Calculated properties

We ran DFT-PBE on CoBC [P-6m2] and found that its net magnetic moment μ is 0.56 μ_B/atom.

We ran DFT (r2SCAN) on a sheet of W3MoS7Te and found that its calculated minimum direct energy gap is 1.734 eV.

When rhombohedral ordered Ga0.6Al0.4P [#160] is calculated with DFT-PBEsol, the formation energy per atom is -0.48 eV/atom.

We ran DFT-PBEsol on tetragonal In2Al5N7 [#119] and found that its average volume per atom is 11.8 Å³/atom.

We ran revPBE+D3(BJ) on tetragonal Zn3SSe2 [#119] and found that its elastic stiffness constant C33 is 84.51 GPa, its elastic stiffness constant C44 is 35.47 GPa, its Poisson's ratio (Voigt–Reuss–Hill average) is 0.327, its longitudinal sound velocity vl (polycrystalline) is 4.541 km/s, its polycrystalline transverse sound velocity is 2.305 km/s and its θD from the mean sound velocity is 274.7 K.

When trigonal Ti4Al2CN [#164] (constrained to the Zr4Al2CN lattice) is calculated with SCAN, the calculated energy band gap is 0.00 eV.

We ran hybrid DFT (HSE06) on monoclinic NbOBr3 (niobium oxytribromide) [#12] (constrained to the PaOBr3 lattice) and found that its calculated minimum direct energy gap is 2.550 eV.

We ran DFT (LDA) on C14 TiMn2 (biaxially strained by -2% in the (0001) plane) and found that its density of states within about 0.4 eV of the Fermi energy is 1.209 states/eV per atom, its E_strained − E_unstrained is 10.75 meV atom⁻¹ and its average in-plane normal stress (+ tensile, − compressive) is -7.765 GPa.

As measured, Sn3N4 (γ, spinel, Fd-3m) has a density of 7.42 g/cm³. We ran DFT-PBEsol on beta-tin nitride and found that its lattice parameter a is 8.831 angstrom, its c-axis lattice parameter is 3.435 angstrom, its density is 5.899 g/cc, its average nearest-neighbour interatomic distance is 2.030 angstrom, its shortest N–X distance (X in the first shell) is 2.024 angstrom and its distance from nitrogen to the furthest atom in its first coordination sphere is 2.063 angstrom.

We ran DFT-PBEsol on orthorhombic SnMoO5 [#38] (at 10 GPa) and found that its distance from tin to the furthest atom in its first coordination sphere is 2.098 angstrom and its relative volume change is -5.266 %.

We ran GFN1-xTB (tight binding) on orthorhombic NbW3Se8 [#25] (uniaxial strain ∥ [100]: -1%) and found that its density of states within about 0.4 eV of the Fermi energy is 0.304 states/eV per atom, its E_strained − E_unstrained is 0.839 meV atom⁻¹ and its σ (uniaxial, tension positive) is -1.552 GPa.

When orthorhombic TaTiRu2Rh2Co2 [#47] (biaxially strained by -2.4% in the (001) plane) is calculated with optB88-vdW, the calculated energy band gap is 0.00 eV.

Experiment gives SiO2 (amorphous) an electron mass of 0.5 m_e (film, tunnelling effective mass, thermally grown thin oxide, Fowler-Nordheim tunnelling). We ran GLLB-SC on β-quartz silica (uniaxial strain ∥ [1-100]: +4.5%) and found that its CBM effective mass is 0.56 m₀.

We ran DFT-PBE on monoclinic Co4B3 [#15] and found that its shortest B–X distance (X in the first shell) is 1.876 angstrom and its distance from boron to the furthest atom in its first coordination sphere is 2.388 angstrom.

When CoPtAl2 [P2/m] (+2.25% shear strain between [100] and [010]) is calculated with DFT-PBE, the density of states within about 0.4 eV of the Fermi energy is 0.426 states/eV per atom.

We ran PBE+D3(BJ) on trigonal W2MoS4Se2 [#156] (uniaxial strain ∥ [0001]: +1%) and found that its average volume per atom is 18.3 Å³/atom.

When B2 TiPt [Pm-3m] is calculated with EAM (force field) (remark: doubtful: the cell is unstable against strain in DFT), the polycrystalline shear modulus in the Voigt-Reuss-Hill approximation is 27.62 GPa, the Young's modulus (Voigt–Reuss–Hill average) is 78.60 GPa, the elastic stiffness constant C11 is 173.5 GPa, the elastic stiffness constant C12 is 167.7 GPa and the elastic stiffness constant C44 is 78.65 GPa.

We ran DFT-PBE on LuTaO4 [P2/c] (+1.5% uniaxial strain along [100]) and found that its calculated minimum direct energy gap is 4.412 eV.

We ran DFT (r2SCAN) on MgZnPI [P3m1] (+1.6% biaxial strain in the (0001) plane) and found that its average volume per atom is 29.3 Å³/atom.

When tetragonal Ga3AsSb2 [#119] (biaxially strained by +4.5% in the (001) plane) is calculated with DFT (LDA), the strain perpendicular to the (001) plane is -4.536 %.

When CdBeTiPb2 [P4/nmm] is calculated with PET-OMat-S (machine-learned potential), the formation energy per atom is 0.35 eV/atom.

We ran DFT-PBEsol on GaSb (gallium antimonide) and found that its average volume per atom is 28.5 Å³/atom.

When BaTiO3 (tetragonal, P4mm) is measured, the smallest direct gap is 3.05 eV (single crystal, 298 K, from k^2 extrapolation, optical absorption edge). When BaTiO3 [Amm2] is calculated with PBEsol0, the calculated minimum direct energy gap is 4.617 eV.

When unstrained NaNbO3 (Pbcm) is measured, the band gap is 3.4 eV (approximate typical value). We ran DFT (r2SCAN) on orthorhombic NaNbO3 (sodium niobate) [#33] (biaxially strained by -1.5% in the (001) plane) and found that its calculated energy band gap is 3.24 eV.